Calculations on WRbPN4 (space group P63, hexagonal) with DFT-r2SCAN yield an energy of formation of -0.68 eV per atom.